At the LDA level, a 2D sheet of ordered GaSe0.5S0.5 (remark: doubtful) shows an E_vac − E_CBM of 3.9 eV.
At the r2SCAN level, ReFe3 in P63/mmc shows a DOS within ~0.4 eV of EF of 0.869 states/eV per atom.
At the SevenNet-0 (machine-learned potential) level, a (101)-oriented surface of Sr-122 in I4/mmm, #139 (11.3 Å thick) shows a surface energy γ of 0.9 J m-2.
At the MACE-MPA-0 (machine-learned potential) level, a (11-20)-oriented surface of TiP-type HfAs (3.8 Å thick) shows a surface energy γ of 1.0 J m-2.